Calculations on the (100) surface of Er2MgSi2 in P4/mbm with r2SCAN meta-GGA yield a surface energy of 1.48 J/m2.
Calculations on the (110) surface of theta-copper dialuminide with r2SCAN meta-GGA yield a surface energy of 1.17 J/m2.
With r2SCAN meta-GGA, we obtain for the (11-1) surface of AlBaLiF6 in P21/c, no. 14 a surface energy of 0.56 J/m2.
With r2SCAN meta-GGA, we obtain for the (103) surface of Co3Fe2 in I4/mmm, no. 139 a surface energy of 2.92 J/m2.
Calculations on the (201) surface of Ga6IrBa in P4/mmm, no. 123 with r2SCAN meta-GGA yield a surface energy of 0.93 J/m2.
Calculations on the (111) surface of Ga5Zr3 in Cmcm, no. 63 with r2SCAN meta-GGA yield a surface energy of 1.40 J/m2.
With r2SCAN meta-GGA, we obtain for the (111) surface of YTaN2 in Pnma a surface energy of 1.77 J/m2.
Calculations on the (001) surface of wurtzite-derived Mg2SbN3 with r2SCAN meta-GGA (remark: may be polar) yield a surface energy of 1.68 J/m2.
Calculations on the (112) surface of Ti5N2 in C2/c, no. 15 with r2SCAN meta-GGA yield a surface energy of 2.27 J/m2.
Calculations on the (110) surface of Ga7Y2 in C2/m, no. 12 with r2SCAN meta-GGA yield a surface energy of 0.90 J/m2.
Calculations on the (221) surface of Ti8W7 in P42/mnm with r2SCAN meta-GGA yield a surface energy of 2.68 J/m2.
With r2SCAN meta-GGA, we obtain for the (102) surface of Al2CuAgTe4 in I-4, no. 82 a surface energy of 0.39 J/m2.
With r²SCAN+rVV10, we obtain for the (110) surface of zincblende gallium monoarsenide in F-43m, no. 216 a surface energy of 0.86 J/m2. In the lab, it shows a surface energy of 0.86 J/m² (zinc-blende, (110) face).
With r2SCAN meta-GGA, we obtain for the (011) surface of AlLa3Ge in Fmmm, no. 69 a surface energy of 0.95 J/m2.
Calculations on the (061) surface of TbMnSi2 in Cmcm with r2SCAN meta-GGA yield a surface energy of 1.26 J/m2.
Calculations on the (11-2) surface of TiMo5 in C2/m with r2SCAN meta-GGA yield a surface energy of 2.91 J/m2.